Calculated properties

GaAl2As3 (Cm), neutral As vacancy (V_As) (site 1 of 6), supercell of 36 atoms | B3LYP | calculated widest gap near the Fermi level: 1.015 eV | calculated gap between filled and empty levels: 0.000 eV
PbGeSSe (Pmn21), (100) face, 8.0 Å thick | DFT (LDA) | ionization potential: 4.85 eV
Sc2InY2N5 (Immm), (010) face, 9.3 Å thick | revTPSS | electron affinity: 2.85 eV
TiGeSi (Fdd2), (010) face, 4.3 Å thick | DFT (LDA) | work function: 4.42 eV
zinc tin phosphide (ZnSnP2) (P-4m2), Ge dopant on a P site (Ge_P), 1 of 16 replaced | PBEsol+D3(BJ) (remark: doubtful: it includes the strain energy of another functional's geometry) | substitution energy: 1.14 eV
Cu2In2SSe3 (C2) | DFT-PBEsol | calculated gap between filled and empty levels: 0.000 eV
rhombohedral germanium telluride, (11-20) face, 12.5 Å thick | optB88-vdW (remark: doubtful: it includes the strain energy of another functional's geometry) | surface energy: 0.34 J/m²
ordered Si0.5Ge0.25Sn0.25 (P3m1), (11-20) face, 6.1 Å thick hydrogen-passivated film | DFT-r2SCAN | electron affinity: 3.13 eV
Y2C2IBr, Cl substituting for Br in a sheet, 1 in 4 | DFT (LDA) | substitution energy: -0.33 eV
cesium triiodide (CsI3) (Pnma), (001) face, 5.0 Å thick | DFT-PBEsol | surface energy: 0.09 J/m²
pyrite-type cobalt ditelluride, (110) face, 6.7 Å thick | DFT-PBE | work function: 4.71 eV
MgTaVO6 (Amm2) | DFT-PBEsol | formation energy: -2.59 eV per atom
CoAl6 (Immm), (010) surface, 5.6 Å film | DFT-r2SCAN | density of states within about 0.2 eV of the Fermi level: 0.492 states/eV per atom
B2PN (P-4m2) | DFT-PBEsol | volume: 8.6 Å³ per atom
GeSi6 (Cm), neutral Si vacancy (V_Si) (site 1 of 12), supercell of 42 atoms | DFT-PBEsol (remark: doubtful: it relaxed to a cell whose proportions differ from the given one's by over 8%) | net spin moment of the cell: 0.010 μB | largest spin moment on one atom: 0.000 μB
HfSn3S8 (C2/m), two-dimensional structure, 2L | PBE+D3(BJ) | ionization potential: 6.57 eV
ordered In0.5Ga0.5S (R3m) | PBEsol+D3 | hole mass (harmonic mean over directions): 0.273 m_e
GaAl5N6 (P3m1), C dopant on a N site (C_N) (site 5 of 6), x_C = 5.56% | B3LYP | calculated widest gap near the Fermi level: 3.751 eV | calculated gap between filled and empty levels: 0.000 eV | net spin moment of the cell: 1 μB | largest spin moment on one atom: 0.328 μB
stishovite (silica), (001) face, 6.7 Å thick | DFT-PBE | electron affinity: 4.57 eV [experiment: SiO2 (amorphous): electron affinity = 0.9 eV (298 K)]
ScAl2N3 (P63mc), neutral N vacancy (V_N) (next to 1 Al and 3 Sc), supercell of 48 atoms | DFT-PBEsol | net spin moment of the cell: 1 μB | largest spin moment on one atom: 0.086 μB
TaNbO5 (Pm), neutral Ta vacancy (V_Ta), 28-atom host supercell, chemical potentials taken from the elemental phases | DFT-PBEsol | formation energy: 17.36 eV
ordered HfTe1.5S1.5 (Pm), two-dimensional structure, 3L | DFT (LDA) | density of states within about 0.2 eV of the Fermi level: 0.192 states/eV per atom
rock-salt PbSe (Fm-3m), neutral Se vacancy, 32-atom cell | DFT-PBE | mean outward shift of the defect site's first shell of neighbours: 0.024 Å | largest shift of a host atom: 0.024 Å
niobium phosphide (NbP) (I41md), Zr dopant on a Nb site (Zr_Nb), 1 of 18 replaced | DFT-PBE | substitution energy: -0.25 eV